MoC [P-6m2], K migration by the vacancy mechanism, on Mo's site, paired with a vacancy of Mo by r2SCAN (remark: not checked against measurements; the host rearranges differently round the pair and the lone vacancy) → E_b(solute–vacancy), with E_b > 0 for attraction 3.08 eV
(101)-oriented alpha-cristobalite SiO₂ with 4.9 Q3 Si-OH surface sites per nm², band of the O-H stretch of hydrogen-bonded OH bonded to Si (mixed with the O-H stretch of weakly hydrogen-bonded OH bonded to Hf and Si; the higher in wavenumber of 2 such; one mode per cell) at the reacting site after the step O-HfCl3* + glycol → O-HfCl2(OCH2CH2OH)* + HCl (earlier: HfCl4 binds at O-H and loses Cl as HCl), computational cell 1.6 nm² in area by PBEsol (remark: not checked against measurements; another conformer than in r2SCAN+rVV10; the product may have lower forms; rough, from few k-points) → IR band intensity per simulation cell (sum over both field directions parallel to the surface) 990 km/mol
inward-diffusion transition state of N at the stepped Ru(101̄5) surface, weakest-bound N_ads of 10 per cell (9.9 atoms nm⁻²), between its minimum-energy sites on the surface and in the first 2.15 Å below, coadsorbates staying on the surface by rev-vdW-DF2 (remark: the saddle leads to a state with another adatom moved) → max. host atom displacement (combined effect of all N in the cell) 0.71 Å, host-lattice strain energy per cell due to all N atoms 5.18 eV
amorphous Ga2O3, Ga atom (with a share of the trapped electrons; neighbours O at 1.92, 2.01, 2.01 and 2.11 Å; nearest metal Ga at 2.46 Å; 3.34 Å from the defect) at interstitial H (charge -1; as a hydroxyl; nearest metals Ga at 2.5 Å, Ga at 2.6 Å, Ga at 3.1 Å, Ga at 3.1 Å and Ga at 3.2 Å) by HSE06 ΔSCF on r2SCAN geometries (remark: not checked against measurements; a learned potential made the glass; metals trap two of the electrons; includes a lasting rearrangement of the glass; without the cell's charged background, about 0.2 eV higher per unit of positive charge) → ΔE_B(Ga 2p) with respect to the pristine-film Ga average -1.08 eV
splitting of Ga(OH)₂(H₂O)-NHGa(OH)₂(H₂O) (model cluster for GaN) at its Ga–N bond by the HF₂⁻ anion together with the NH₄⁺ cation in aqueous medium, microsolvated by 3 additional H2O, c(preassociated etchant) = 1 mol/L, entering ligand first adds to the metal center by r2SCAN-D4/SMD//B3LYP-D4 (remark: this method missed its lab check; includes the metal's uptake of water; the metal may hold too few waters; forms with a further bridge, which can be much lower, were left out) → Gibbs energy of activation Δ‡G for TS1 measured from the isolated reactants (formation of the Ga-F bond, 25 °C) -13.2 kJ mol⁻¹
4H-SiC [P63mc], B on C's site next to Mg on Si's site, 4H polytype, charge -2, spin 1/2, on the quasi-cubic site of C and the quasi-cubic site of Si, about C3v symmetry, nucleus: Si with 4 C at 1.82 to 1.91 Å, 4.95 Å from the atom with the most spin, mean of 3 alike by HSE06 (remark: the isotropic part lacks core polarization) → ²⁹Si HFC A_xx (principal value of smallest magnitude) -1.97 MHz, ²⁹Si A-tensor principal component of second-largest magnitude -2.08 MHz, silicon-29 hyperfine interaction along the principal axis of strongest coupling -4.22 MHz
GaN(101̄0) surface with every topmost Ga capped by one NH₂ and every topmost N by one H, C atom (in C2H6Ga; bonded to 3 H and Ga; one of 2 alike) of the adsorbed product of the step N-H* + GaMe3 → N-GaMe2* + CH4, adsorbate coverage of 1.01 per nm² by HSE06 ΔSCF on r2SCAN+rVV10 geometries (remark: its lab check passed, but had no case like this; the product may have lower forms) → C 1s BE (vs. E_vac of the adsorbate-free surface, one-point calibration to experiment) 288.01 eV
Ni (nickel) [#225], crystal surface cut parallel to the (3 1̄ 1) plane, non-reconstructed, misoriented from the (100) plane by PBEsol (remark: not checked against measurements) → work function 4.81 eV
reaction CO* → C* + O* on Si-terminated Mo3Si(110) precovered with 3.0 CO per nm², slab area 1.35 × 10⁻¹⁴ cm² per cell by rev-vdW-DF2 (remark: this method missed its lab check on clean surfaces' barriers) → E_TS − E_IS, with the adsorbed reactant as initial state 1.84 eV, reverse activation energy relative to the separately adsorbed products 1.31 eV, change in transition-state energy from the clean surface, with both energies relative to the gas -0.13 eV
amorphous indium-zinc oxide (2:1 In:Zn), O atom (neighbours Zn at 1.95 Å (which has 4 O), Zn at 1.99 Å (4 O), In at 2.14 Å (5 O), In at 2.52 Å (6 O); 3.9 Å from the defect) at an O vacancy (charge +2; the missing O was bonded to 4 In; nearest metals In at 2.3 Å, In at 2.4 Å, In at 2.5 Å, In at 2.8 Å and Zn at 3.4 Å) by r2SCAN (remark: not checked against measurements; a learned potential made the glass; without the cell's charged background, about 0.2 eV higher per unit of positive charge; with the core hole its sign may differ) → O 1s XPS binding energy shift (initial-state approximation) referenced to the mean of all O sites in the defect-free film 0.21 eV, initial-state chemical shift of the O 1s XPS binding energy from the same atom's defect-free value 0.57 eV
reaction Cu(hfac)2* + H* → Cu(hfac)* + Hhfac* on Al/Cu-terminated θ-CuAl2(101), Hhfac: hexafluoroacetylacetone (enol), hfac: hexafluoroacetylacetonate by r2SCAN+rVV10//rev-vdW-DF2 (remark: the same calculation in rev-vdW-DF2 missed its lab check; a bond is so stretched that an adsorbate may be little more than its pieces; the barrier may be far too high, as the path may not begin at the reactant's lowest pose; only an estimate, as no saddle converged) → activation energy relative to the separately adsorbed reactants 1.60 eV
Hdmap adsorbed on Al-terminated NiAl(100), Hdmap: 1-dimethylamino-2-propanol by r2SCAN+rVV10//rev-vdW-DF2 (remark: the same calculation in rev-vdW-DF2 missed its lab check) → adsorption energy E_ads (negative = bound) -1.80 eV, formation energy relative to CH₄(g), H₂O(g), NH₃(g) and H₂(g) 3.28 eV
gaseous YCl3(C2H4), name: trichloro(ethylene)yttrium by binary-encounter-Bethe (BEB) theory on G0W0 levels//ωB97X-D3(BJ) (remark: not checked against measurements) → peak total electron-impact ionisation cross-section 19.8 Å², electron energy at the ionization cross section maximum 69 eV
MgZn7Se8 [F-43m], Mo on Mg's site, an ordered alloy by DD-RSH-CAM → nearest-neighbour Mo–Se distance, charge state +2 2.41 Å, off-center distance of the Mo dopant, charge state +2 0.02 Å, nearest-neighbour Mo–Se distance, charge state +1 2.49 Å, off-center distance of the Mo dopant, charge state +1 0.15 Å, nearest-neighbour Mo–Se distance, charge state -1 2.57 Å, off-center distance of the Mo dopant, charge state -1 0.18 Å
•Al≡N3 dangling bond with an added F, near the interface of Si₃N₄ on polar-face Al₀.₂₅Ga₀.₇₅N, 0.7 Å from interface 1 on the Al₀.₂₅Ga₀.₇₅N side, metal-face Al₀.₂₅Ga₀.₇₅N(0001) in contact with Si₃N₄ by HISS (remark: one site in one model; shallow levels aren't counted; a lower structure may be missing) → charge state with the lowest formation energy at every Fermi level in the Al₀.₂₅Ga₀.₇₅N gap 0.00 e
amorphous indium-gallium oxide (1:1 In:Ga), 36 In atoms, pristine, quenched model 7 by LAK on r2SCAN geometries (remark: such values missed their lab check, which had only other elements; a learned potential made the glass) → avg. ¹¹⁵In QCC magnitude (C_Q, all sites) 215 MHz, mean absolute ¹¹⁵In C_Q of the 16 InO5 sites 225 MHz, mean absolute ¹¹⁵In C_Q of the 19 InO6 sites 201 MHz